* NiCu2 in P-3m1, (10-10) surface, 10.8 Å film: HSE12s density of states within about 0.2 eV of the Fermi energy 0.333 states/eV per atom
* Cr5Al in Cmmm, (100) surface, 8.2 Å film: BLYP (remark: doubtful) density of states within about 0.2 eV of the Fermi energy 0.777 states/eV per atom, degree of spin polarisation around E_F -7.17 %, largest local spin magnetic moment μ_spin 2.146 Bohr magnetons